At the r2SCAN+rVV10 level, the reaction O-H* + MoOCl4 → O-MoOCl3* + HCl on amorphous MoO3 with an OH density of 4.1 nm⁻², as a model of native Mo oxide (1.46 nm² supercell) (remark: one patch of a glass that a learned potential made) shows a product-state length of the newly formed Mo–O bond of 1.94 Å.
At the r2SCAN+rVV10 level, the reaction Mo(CO)6 → Mo(CO)5* + CO (neutral ligand's displacement) on hydroxylated m-HfO2(-111) with 2.3 terminal and 2.3 bridging OH groups per nm² (1.31 nm² surface cell) shows a bond distance of the new Mo-O bond in the product state of 2.35 Å.